## W2RuPt [P4/mmm]
r2SCAN meta-GGA results
mean atomic volume: 14.9 Å^3/atom

## monoclinic Ca11Mn2N10 [Cm]
r2SCAN meta-GGA results
mean atomic volume: 17.6 Å^3/atom